a learned potential, on a structure that it relaxed and DFT didn't predicts that ScZr2In (P4/mmm) (partner: MgO(001), face: (0 0 1)) has a work of adhesion at the interface with MgO(001) by machine-learned force field (MLFF-optimised geometry, not DFT-optimised) of 1.95 J m⁻².
a learned potential, on a structure that it relaxed and DFT didn't gives Lu3BC3 (Cmcm) (partner: MgO(001)) a work of adhesion at the interface with MgO(001) by machine-learned force field (MLFF-optimised geometry, not DFT-optimised) of 0.64 J m⁻² and a ratio of work of adhesion to work of cohesion for the interface with MgO(001) (relaxed and evaluated with a machine-learning interatomic potential, without DFT relaxation) of 0.16.
a learned potential, on a structure that it relaxed and DFT didn't predicts that orthorhombic Ti3Sn (partner: MgO(001), face: (0 0 1)) has a work of adhesion at the interface with MgO(001) by machine-learned force field (MLFF-optimised geometry, not DFT-optimised) of 0.72 J m⁻².